DFT results

Task: estimate the PBEsol result for HfCoNiSi3 (R3m).
Answer: E_form -0.57 eV atom⁻¹

Q: What does PBEsol give for Co3Pt8 (C2/m)?
A: The density is 18.82 g/cm^3, the mean nearest-neighbour distance is 2.615 Å, the cell parameter a is 8.503 Å, the b-axis length is 3.814 Å, the unit cell dimension c is 9.812 Å and the conventional unit cell angle β is 105.5 degrees.